| crystal | space group | case | theory | remark | volume [Å³/atom] |
|---|---|---|---|---|---|
| Pt4NiHg | P4/mmm | - | r2SCAN | - | 15.3 |
| Ag2NiAu | P4/mmm | at 1.5 GPa | LDA | - | 14.5 |
| CoNi2Ga | P4/mmm, tetragonal | -2% (001) biaxial strain | PBEsol | - | 10.8 |
| MnAl2PbO6 | R3 | - | GAM | not the ground state | 10.9 |
| Ag4SnSiS2Te4 | Cm | +2.4% uniaxial strain along [010] | PBEsol | - | 27.5 |
| Pd3Cu7 | C2/m, monoclinic | uniaxially strained by +1.2% along [001] | MEAM (force field) | - | 12.2 |
| HfZrPtSe6 | Cm, monoclinic | - | rVV10 | - | 24.7 |
| Ga4AlInN6 | Cmmm, orthorhombic | uniaxially strained by -0.8% along [001] | HISS | - | 9.5 |